| compound | system | functional | r<sub>min</sub>(Sc–Te), charge state q = 0 [angstrom] | off-center distance of the Sc dopant, charge state 0 [angstrom] |
|---|---|---|---|---|
| rhombohedral antimony tritelluride | Sc atom occupying a Sb lattice site | r2SCAN+rVV10 | 2.96 | 0.19 |